Calculated properties

SrSnP2O8 (C2/m) | GGA-PBEsol | lowest optical phonon at the zone centre (negative if imaginary) -37.62 cm⁻¹ | mean electronic relative permittivity 2.987 | long-wavelength refractive index (mean over directions) 1.728
SrCr2C2 (I4/mmm) | r²SCAN | lowest optical phonon at the zone centre (negative if imaginary) 75.01 cm⁻¹